Simulation summary

With r²SCAN, we obtain for the (001) surface plane of PrIrP in I41md (terminated by P over Ir) a work function of 5.4 eV.

Calculations on the (010) surface plane of Ag2FeSiS4 in Pc (terminated by S over AgFeS) with r²SCAN yield a tensile surface stress averaged over directions of 0.3 N/m.

Calculations on a random solid solution of Mg0.733Ca0.267CN2 in R-3m with HSE yield a calculated band gap with spin-orbit coupling of 5.15 eV, a least direct gap at the points calculated of 5.80 eV and a calculated gap bowing of -0.10 eV.

Calculations on Cu at infinite dilution in C15 LaNi2 in Fd-3m with r²SCAN (remark: it replaces La; with a chemical potential of -0.23 eV for the replaced atom) yield a heat of solution from its element of -0.05 eV.

With HSE, we obtain for the (100) surface plane of LaCu3Fe4O12 in Im-3 (terminated by half a plane of Fe over 2 O, from the bulk band edges) an ionization potential of 7.2 eV.

Calculations on a self-trapped hole polaron in KCuS in Pnma with r²SCAN+rVV10 (remark: no self-trapped carrier was found) yield a trapping energy of 0.00 eV.

With r²SCAN, we obtain for the (102) surface plane of SrZnAsF in P4/nmm (terminated by ZnF over As) a surface energy of 0.6 J/m².

Calculations on the (110) surface plane of MgTi2O4 in I41/a (terminated by half a plane of Mg over O) with r²SCAN+U yield a filled surface states above valence top of 0.27 eV and a tensile surface stress averaged over directions of 0.6 N/m.